- Zn2CuY3Mg3 in P-62m, no. 189: AM05 (remark: doubtful: it includes the strain energy of another functional's geometry) formation energy -0.22 eV/atom
- AgLaCs2I6 (10-10) surface in P-3m1, no. 164, film thickness 14.5 Å: DFT-HSE06 electron affinity 2.21 eV
- alpha-copper(II) orthovanadate in P-1, no. 2: DFT (LDA) largest spin moment on one atom 0.590 μB
- Au5Hf3 (110) surface in P4/mmm, no. 123, film thickness 9.9 Å: MACE-MPA-0 (machine-learned potential) surface energy 1.10 J/m2